{"compound": "CoPdTi2", "space_group": "P4/mmm, No. 123", "system": "(110) slab, film 4.0 angstroms in thickness", "method": "MACE-MPA-0 (machine-learned potential)", "surface energy γ [J/m²]": 1.71}
{"compound": "CrGeTa", "space_group": "P-62m, No. 189", "system": "(10-10) slab, film 11.6 angstroms in thickness", "method": "DFT-PBEsol", "surface energy γ [J/m²]": 2.70}